DFT results

| formula | symmetry | lab value | method | net spin moment [Bohr magnetons per atom] |
|---|---|---|---|---|
| LaCo12B6 | R-3m | saturation moment per atom 0.285 μB (4 K, at 2 T) | DFT-r2SCAN | 0.50 |
| CrHfTe4 | P2/m | - | r²SCAN+rVV10 | 0.44 |
| cementite (Fe3C) | Pnma | saturation moment per atom 1.2 μB (cementite, 291 K, average per Fe atom at 18 C) | DFT-r2SCAN | 1.75 |
| K2NpO2Cl4 | C2/m | - | r²SCAN+rVV10 | 0.11 |
| CrZn2Al | P4/mmm | - | DFT-r2SCAN | 0.00 |
| U3Cu3Sb4 | I-43d | - | DFT-r2SCAN | 0.00 |
| Ba2ZnF7 | C2/c | - | DFT-r2SCAN | 0.10 |
| Ti2Cu2Ga3 | Cmcm | - | DFT-r2SCAN | 0.00 |
| YPuTe2 | R-3m | - | r²SCAN+rVV10 | 1.46 |
| Na2Co(SeO4)2·2H2O | P-1 | - | r²SCAN+U | 0.00 |
| V4Co5 | I4/mmm | - | DFT-r2SCAN | 0.00 |
| NaLi2USe4 | I4/mmm | - | DFT-r2SCAN | 0.00 |
| Cs4La3USe8 | R-3m | - | r²SCAN+rVV10 | 0.00 |
| CeNiSn2 | Cmcm | - | DFT-r2SCAN | 0.00 |
| Co3OF5 | Pmn21 | - | r²SCAN+U | 0.00 |
| V3CrFe2 | Cmmm | - | DFT-r2SCAN | 0.19 |